DFT results

With r2SCAN+rVV10, we obtain for C₃H₅N₅O₂ (C2/c, No. 15) a hole mass (along a) of 9.8 m_e and a hole mass (along b) of 11 m_e. With r2SCAN+rVV10, we obtain for KAg₂PSe₄ (I4̄2m, No. 121) a hole mass (in the ab plane) of 0.41 m_e and a hole mass (along c) of 0.60 m_e. With r2SCAN+rVV10, we obtain for Ba₂BePuS₅ (Cmc2₁, No. 36) a hole mass (along b) of 1.1 m_e, a hole mass (along a) of 6.1 m_e and a hole mass (along c) of 6.4 m_e. With r2SCAN+U+rVV10, we obtain for Ga2VCl8 (C2/c) a hole mass (along b) of 16 m_e. With r2SCAN+rVV10, we obtain for ordered Ba₁.₅Ca₀.₅PCl (Cm, No. 8) a hole mass (along b) of 4.2 m_e, a hole mass (along c) of 5.0 m_e and a hole mass (normal to the bc plane) of 24 m_e. With r2SCAN meta-GGA, we obtain for GdS₂ (P2₁/c, No. 14) a hole mass (along c) of 0.22 m_e, a hole mass (along b) of 0.40 m_e and a hole mass (along a) of 8.7 m_e. Calculations on EuScSi₂O₇ (C2, No. 5) with r2SCAN meta-GGA yield a hole mass (along b) of 3.7 m_e, a hole mass (at 10° from [101]) of 4.1 m_e and a hole mass (at 12° from [10−1]) of 19 m_e. With r2SCAN meta-GGA, we obtain for orthorhombic Cs₂MoO₄ a hole mass (along a) of 6.8 m_e and a hole mass (along b) of 20 m_e. Calculations on Rb₆US₆ (R3̄, No. 148) with r2SCAN+rVV10 yield a hole mass (in the ab plane) of 3.4 m_e and a hole mass (along c) of 5.2 m_e. Calculations on KTeOF₃ (P2₁, No. 4) with r2SCAN meta-GGA yield a hole mass (at 10° from [101]) of 20 m_e and a hole mass (along b) of 34 m_e. With r2SCAN+rVV10, we obtain for Cs₃AuF₂ (Pmc2₁, No. 26) a hole mass (along a) of 0.39 m_e, a hole mass (along c) of 5.7 m_e and a hole mass (along b) of 21 m_e. With r2SCAN+U, we obtain for Ba₃CeCr₂O₉ (C2, No. 5) a hole mass (along b) of 2.3 m_e and a hole mass (at 15° from [10−1]) of 28 m_e. With r2SCAN+rVV10, we obtain for Sr2HfTe4 (Pbam) a hole mass (along b) of 0.36 m_e, a hole mass (along c) of 0.45 m_e and a hole mass (along a) of 0.88 m_e. With r2SCAN+rVV10, we obtain for Tl₂IrI₂Br₄ (C2/m, No. 12) a hole mass (along b) of 0.69 m_e, a hole mass (at 3° from the normal to the ab plane) of 1.4 m_e and a hole mass (at 3° from a) of 13 m_e. With r2SCAN meta-GGA, we obtain for Na₂HoSbS₄ (P2/m, No. 10) a hole mass (at 6° from a) of 0.26 m_e, a hole mass (along b) of 1.5 m_e and a hole mass (at 6° from the normal to the ab plane) of 1.6 m_e. With r2SCAN+rVV10, we obtain for Ba₂AlSbTe₅ (Pnma, No. 62) a hole mass (along b) of 0.86 m_e, a hole mass (along a) of 3.8 m_e and a hole mass (along c) of 5.7 m_e. With r2SCAN+rVV10, we obtain for C₃₀H₃₈N₆O₂ (P1̄, No. 2) a hole mass (at 17° from the normal to the bc plane) of 0.97 m_e, a hole mass (at 22° from the normal to the ac plane) of 11 m_e and a hole mass (at 17° from c) of 24 m_e. With r2SCAN meta-GGA, we obtain for RbSrNbO₄ (P2₁/m, No. 11) a hole mass (along b) of 1.6 m_e. Calculations on CaAgInF₆ (P4₂nm, No. 102) with r2SCAN meta-GGA yield a hole mass (in the ab plane) of 3.4 m_e. With r2SCAN+rVV10, we obtain for Rb₃Pa₂UAs₆ (C2/m, No. 12) a hole mass (along b) of 1.5 m_e, a hole mass (along a) of 1.5 m_e and a hole mass (normal to the ab plane) of 17 m_e. With r2SCAN meta-GGA, we obtain for Ce₂NpHfN₆ (P2₁/c, No. 14) a hole mass (at 17° from the normal to the ab plane) of 45 m_e. Calculations on Ce₃OsI₃ (P2₁/m, No. 11) with r2SCAN+rVV10 yield a hole mass (along b) of 6.3 m_e, a hole mass (along c) of 14 m_e and a hole mass (normal to the bc plane) of 32 m_e. Calculations on RbPuO₃Cl (P2₁/m, No. 11) with r2SCAN meta-GGA yield a hole mass (along b) of 11 m_e. Calculations on RbAuPSe2S (C2/m) with r2SCAN+rVV10 yield a hole mass (along b) of 0.44 m_e, a hole mass (at 2° from [10−1]) of 1.6 m_e and a hole mass (at 23° from [101]) of 2.0 m_e.